DFT results

Crystal, Symmetry, Functional, Result
Na₃BiPu₂S₆, C2/m, hybrid DFT (HSE06), calculated direct band gap 2.87 eV
Na₄MgGe₂S₆, C2, hybrid DFT (HSE06), calculated direct band gap 3.63 eV; calculated band-gap energy (incl. SOC) 3.61 eV
K₂AgU₂Se₆, C2/m, hybrid DFT (HSE06), calculated direct band gap 0.47 eV
Gd₂Cu(SO₄)₂(TeO₃)₂, P1̄, hybrid DFT (HSE06), calculated direct band gap 4.39 eV; calculated band-gap energy (incl. SOC) 4.36 eV